{"formula": "Al2 Au1", "sg": "Fm-3m, No. 225", "case": "stoichiometric crystal", "xc": "r2SCAN + transition-state theory with r2SCAN vibrations", "remark": "this method missed its lab check on diffusion in compounds; a lower path may exist", "Arrhenius activation energy of the Au net-transport diffusion coefficient (not the tracer one) at 300 °C [eV]": 2.88, "log₁₀ of the Au diffusivity for net mass transport (not the tracer diffusivity) in cm²/s at 100 °C": -40.2, "log₁₀ of the Au diffusivity for net mass transport (not the tracer diffusivity) in cm²/s at 300 °C": -26.7, "log₁₀ of the Au diffusivity for net mass transport (not the tracer diffusivity) in cm²/s at 400 °C": -22.9, "pre-exponential term D0 of Au diffusion (net transport, not tracer) [cm²/s]": 0.05, "Va of D_Au (net-transport diffusivity, not tracer) [atomic volumes]": -0.01}